Calculated properties

Crystal & Space group & Method & Width of the hyperbolic range of photon energy [eV] & Chroma C* & Lightness L* & Redness a* & Yellowness b* & Least plasma energy over polarisations [eV] \\
\hline
InSnBi & Pnma & r2SCAN+rVV10 & 0.00 & 0.0 & 92.2 & 0.00 & 0.0 & 5.59 \\
rhombohedral Ir$_3$Mg$_{13}$ & R$\bar{3}$c, No. 167 & DFT (r2SCAN) & 0.00 & 1 & 78 & -1 & 0.0 & 3.09 \\